First-principles data

Pb₆SeSTe₄ in Cmmm by GGA-PBEsol → formation enthalpy -0.4 eV per atom
Mg₂Zn₂SeTe₃ in Pmm2 by PET-OMAD-S+D3(BJ) (machine-learned potential) → bulk modulus B0 48 GPa
Sb4Te5Se in Pm, P substituting for Te (site 5 of 5), 10% P by PBE+D3 → theoretical electronic gap between occupied and empty levels 0.000 eV
MoAl2 in Cmmm, (010) surface, 6.1 Å film by DFT-LDA → electronic density of states near the Fermi level (within about 0.2 eV) 0.952 states/eV per atom